InSbSe (10$\bar{1}$3) in P3m1; r2SCAN (remark: may be polar); surface energy 0.48 J/m²
AlGa$_{2}$V (112) in I$\bar{4}$m2; r2SCAN+rVV10; surface energy 1.67 J/m²
ZnWO4 in F-43m, (331) surface; r2SCAN; surface energy 0.44 J/m²
CuHg2AlTe4 in Pmn21, (110) surface; r2SCAN+rVV10; surface energy 0.27 J/m²
Fe$_{2}$NiSi$_{3}$ (151) in Cmmm; r2SCAN; surface energy 1.38 J/m²
HfAu2 in I4/mmm, (110) surface; r2SCAN; surface energy 1.20 J/m²
Al$_{15}$As$_{31}$Ga$_{16}$Si$_{2}$ (11$\bar{2}$0) in R3m; r2SCAN; surface energy 1.01 J/m²
CaBe2Ge2-type As$_{2}$Ni$_{2}$Pr (111), no spin; r2SCAN; surface energy 1.09 J/m²
BO$_{6}$Sc$_{3}$ (121) in Pnma; r2SCAN; surface energy 1.44 J/m²
Ca$_{2}$SSe (11$\bar{2}$0) in R3m; r2SCAN+rVV10; surface energy 1.02 J/m²
majindeite (Mg$_{2}$Mo$_{3}$O$_{8}$), (11$\bar{2}$0) facet; r2SCAN+U+rVV10; surface energy 1.70 J/m²
LaO$_{3}$Si (100) in P2$_{1}$/c; r2SCAN; surface energy 0.89 J/m²
In2GeTeSe in P3m1, (10-18) surface; r2SCAN+rVV10 (remark: may be polar); surface energy 0.59 J/m²
GeK$_{12}$S$_{12}$Zn$_{5}$ (001) in P1; r2SCAN; surface energy 0.25 J/m²
L10 silver antimony telluride (100); r2SCAN+rVV10 (remark: perhaps lowered by a distortion); surface energy 0.41 J/m²
AgInZrF8 in Cc, (130) surface; r2SCAN (remark: perhaps lowered by a distortion); surface energy 0.46 J/m²
magnesium sulfide (MgS) in Cm, (010) facet; r2SCAN; surface energy 0.48 J/m²
Ba5Ru2O9(O2) in C2/c, (110) surface; r2SCAN+rVV10 (remark: perhaps lowered by a distortion); surface energy 0.99 J/m²
Ba$_{4}$ClF$_{12}$ISr$_{3}$ (10$\bar{1}$0) in P$\bar{6}$; r2SCAN; surface energy 0.43 J/m²
TlGaO2 in Ima2, (110) surface; r2SCAN; surface energy 0.61 J/m²
HfTa3Si2 in Cmmm, (131) surface; r2SCAN; surface energy 2.61 J/m²
AuPt$_{3}$ (001) in P4/mmm; r2SCAN; surface energy 1.05 J/m²
KYTe2 in R-3m, (10-11) surface; r2SCAN+rVV10; surface energy 0.55 J/m²
RhSn$_{4}$ (10$\bar{1}$0) in P3$_{1}$21; r2SCAN; surface energy 0.76 J/m²